Ta$_2$TiO$_6$ (tantalum titanium oxide) in C2/m (C2/m ordering, 67% unlike pairs) was studied in MACE-MPA-0 (machine-learned potential), where its volume per atom equals 11.7 Å³ per atom.